First-principles data

Within r2SCAN, Ba2MgH6 [P-3m1, no. 164] is found to have an average volume per atom of 14.0 Å^3/atom.
Within SevenNet-l3i5+D3(BJ) (machine-learned potential), ordered KFeAl0.5Ga0.5H6 [C2, no. 5] (remark: doubtful: it relaxed to a cell whose proportions differ from the given one's by over 8%) is found to have an average volume per atom of 10.2 Å^3/atom.
Within PBEsol, MoRuGe [P-6m2, no. 187] is found to have an average volume per atom of 14.3 Å^3/atom.
BaBiAgSSe2 [Cmcm, no. 63] was studied in PBEsol, where its average volume per atom equals 25.7 Å^3/atom.
Zr2Ge [I4/mcm, no. 140] was studied in PBEsol, where its average volume per atom equals 19.5 Å^3/atom.
Rh8Cu [I4/mmm] was studied in PET-OMat-S (machine-learned potential), where its average volume per atom equals 13.9 Å^3/atom.
Within PBEsol, Au2HgGeS4 [Pmn2_1, no. 31] is found to have an average volume per atom of 22.3 Å^3/atom.
Within PBEsol, Mn12Ge2SnSi [Fm-3] is found to have an average volume per atom of 11.5 Å^3/atom.
Within PET-OMat-S (machine-learned potential), Rh5Co [P-3m1] is found to have an average volume per atom of 13.6 Å^3/atom.
Within vdW-DF, TaSi3Ge4 [P-43m, no. 215] is found to have an average volume per atom of 24.6 Å^3/atom.
CaRuPb2O6 [P2_1/c, no. 14] was studied in SevenNet-l3i5 (machine-learned potential), where its average volume per atom equals 14.3 Å^3/atom.
Within r²SCAN+SOC, Cs4CaF5 [I4/m] is found to have an average volume per atom of 28.9 Å^3/atom.
Within MEAM (force field), Ca4Mg [I4/m, no. 87] is found to have an average volume per atom of 38.1 Å^3/atom.
Within SevenNet-0 (machine-learned potential), TbIrSi3 [I4mm, no. 107] is found to have an average volume per atom of 17.3 Å^3/atom.
ordered MgSe0.5S0.5 [P-4m2, no. 115] was studied in HSE06, where its average volume per atom equals 24.4 Å^3/atom.
Hf2NiP [P2_1/m, no. 11] was studied in PBEsol, where its average volume per atom equals 15.8 Å^3/atom.